A surface Mo atom (bonded to 2 H and 10 Mo, and to Si of the adsorbate; 0.1 Å above the adsorbate-free surface's top heavy atom; one of 2 alike) beside reacted SiH4 (split into SiH (on Mo) and 3 × H (on Mo)) on bare (110)-oriented molybdenum surface (θ = 0.89 nm⁻²) was studied in r2SCAN+rVV10 (remark: other products may be lower), where its minimum Mo–H bond length equals 1.92 Å, its largest bonded Mo–H distance equals 1.98 Å, its minimum bond distance r_min(Mo–Mo) equals 2.71 Å, its longest Mo-Mo bond distance equals 3.32 Å and its surface–adsorbate Mo–Si bond length equals 2.49 Å.